Calculated properties

| crystal | space group | system | functional | remark | result |
|---|---|---|---|---|---|
| reduced-density amorphous InGaZnO4 (ρ = 4.75 g cm⁻³) | - | O atom (bonded to 2 In and 1 Ga; 3.16 Å from the defect) at an O vacancy (charge 0; the missing O was bonded to 1 In, 1 Ga and 1 Zn; nearest metals Ga at 1.5 Å, In at 1.9 Å, Zn at 2.2 Å, Ga at 3.3 Å and Ga at 3.4 Å) | LAK on r²SCAN geometries | such values missed their lab check; a learned potential made the glass; the sign means little, as η is near 1 | ¹⁷O quadrupole coupling constant (C_Q) -2.72 MHz |
| β-Si3N4(10-10) with 4.5 HF/nm² adsorbed on the bare surface | - | removal of one surface atom as NH3(g), in-plane supercell area: 1.32 nm2 | HSE06//r²SCAN+rVV10 | not checked against measurements; a rebuilt layer, which a real surface needn't reach; an upper bound | removal energy of the most easily removed site found, with surface species providing any ligands 6.77 eV |
| amorphous In-Ga-Zn oxide (In:Ga:Zn = 10:1:1) | - | In atom (neighbours O at 2.19, 2.20, 2.24, 2.24 and 2.24 Å; H at 1.85 Å; nearest metal In at 3.28 Å; 1.85 Å from the defect) at interstitial H (charge -1; as H on metal; nearest metals In at 1.9 Å, In at 2.3 Å, In at 2.9 Å, Ga at 3.1 Å and Ga at 3.4 Å) | HSE06 ΔSCF on r²SCAN geometries | not checked against measurements; a learned potential made the glass; usually not the lowest form at this charge; without the cell's charged background, about 0.2 eV higher per unit of positive charge | In 3d core-level shift (CLS) from the mean In binding energy in the pristine film -0.06 eV |
| TiSi2 (titanium disilicide) | Fddd | La_Si center | r2SCAN meta-GGA | - | Bader charge on La 0.58 e; La site moment, m(La) 0.0 μB; relaxation volume ΔV_rel 17.1 Å3; shortest La-Ti interatomic distance 2.68 Å; shortest La-Si interatomic distance 2.82 Å |
| SiH3SiH2(a) → SiH3(a) + SiH2(a) on the ruthenium (10-15) surface | - | - | harmonic transition-state theory on optB88-vdW//rev-vdW-DF2 | the same calculation in rev-vdW-DF2 missed its lab check on barriers; an adsorbate has partly split; a lower path, on which other bonds change too, may exist | log10 kf(200 °C) in s⁻¹ 9.9; log10 kf(300 °C) in s⁻¹ 10.4; log10 kf(400 °C) in s⁻¹ 10.8 |
| non-crystalline In–Ga–Zn oxide with [In]:[Ga]:[Zn] = 1:1:4 | - | O atom (bonded to 1 Ga and 3 Zn; to 1 Ga and 2 Zn without the defect; 2.76 Å from the defect) at an O vacancy holding two H (charge +2; as one H on metal and a hydroxyl; the missing O was bonded to 2 Ga and 1 Zn; nearest metals Ga at 1.8 Å, Zn at 1.9 Å, Ga at 2.0 Å, Ga at 3.2 Å and Ga at 3.4 Å) | HSE06 on r²SCAN geometries | such values missed their lab check; a learned potential made the glass | ¹⁷O quadrupole coupling constant (C_Q) -3.64 MHz |
| electron-induced heterolytic cleavage IrFCl3 → IrFCl2⁺ + Cl⁻ in the gas phase | - | - | PBE0-D3(BJ)//ωB97X-D3(BJ) | not checked against measurements; a ground state's spin is unsure | thermochemical threshold at 0 K 8.76 eV |
| aqueous-phase Si–C bond cleavage by H2O in Si(OH)3-CH(SiH3)2 (SiC or SiCO cluster model) | - | 3 additional explicit water molecules, pure water, associative mechanism | ωB97M-V/C-PCM//B3LYP-D4 | this method missed its lab check | free energy of the pre-reaction complex with respect to the isolated reactants at 25 °C 9.3 kJ mol⁻¹; Gibbs free energy change for forming the intermediate adduct from the separated reactants at 25 °C 116.9 kJ mol⁻¹; Gibbs free energy change from the separate reactants to transition state 2 (Si–C bond rupture with 3 H transfers) at 25 °C 166.2 kJ mol⁻¹; Gibbs free energy of the product complex relative to the separated reactants at 25 °C -59.9 kJ mol⁻¹ |
| the gas-phase dissociation Al(OAc)2⁻ (rearranged) → Al(OAc) + OAc⁻ | - | - | ωB97M-V//ωB97X-D3(BJ) | not checked against measurements | dissociation energy at 0 K 1.82 eV |
| reaction Ru(Cp)* → Ru* + (Cp)* on Al-terminated RuAl(100) | - | - | rev-vdW-DF2 | this method missed its lab check; no saddle, and the path may rise further; the top lies below the separated reactants or products | ΔE_max of the proposed path vs. adsorbed reactant 1.39 eV |
| gaseous Ge(NH2)4 | - | - | PBE0-D3(BJ) | - | dipole moment of the molecule, μ 0.00 D; orbital energy of the HOMO -6.97 eV; calculated HOMO/LUMO gap, ΔEH-L 6.47 eV; zero point energy 275.3 kJ mol⁻¹; molar entropy under standard conditions of pressure, 298 K 356 J/(mol K); harmonic wavenumber of the strongest infrared band 542 cm^-1 |
| gas-phase reaction Al(CH3CH(CH2)CH3)Br2 → Al(CH3CHCH2)Br2 + CH3 | - | - | rev-vdW-DF2//PBE0-D3(BJ) | not checked against measurements | ΔrH(298 K) 312.7 kJ mol⁻¹ |
| gaseous BaI⁺ | - | singlet, cation of: barium monoiodide | ωB97X-D3(BJ) | the ion may have a lower form | zero-point energy EZP 0.014 eV; harmonic vibrational wavenumber 228 cm^-1 |
| non-polar orthorhombic (Pbcn) HfO2 with uncompensated vacancies on 3.12% of the O sites | - | coherent with the polar phase's (001) plane at 0% biaxial strain, in its own energetically preferred orientation, Hf32O62 simulation cell | DFT (PBEsol) | not checked against measurements | film energy relative to the polar orthorhombic phase (Pca2_1) film 105.3 meV per formula unit |
| Si* on Mo(110) with 10.7 pre-adsorbed O* per nm² | - | periodic surface cell of 1.12 square nanometres | rev-vdW-DF2 | the layer has a lower arrangement that the search missed | net atoms-in-molecules (AIM) charge of the adsorbate -0.06 e; work-function difference between the surface with and without the adsorbate 0.12 eV; largest harmonic frequency of the adsorbed species 301 cm^-1 |
| an isolated pair of neutral F and Hf atoms | - | lowest electronic state found, head-on collision, by centre-of-mass energy | scalar-relativistic Hartree-Fock | not checked against measurements | distance of closest approach at 300 eV 0.691 Å; distance of closest approach at 1000 eV 0.4905 Å; distance of closest approach at 3000 eV 0.3353 Å |